Calculated properties

| compound | symmetry | functional | result |
|---|---|---|---|
| MgZr2O5 | C2/c | HSE | computed bandgap 5.89 eV |
| Os2FeSb | Fm-3m | r²SCAN | net spin moment 1.12 μB per atom |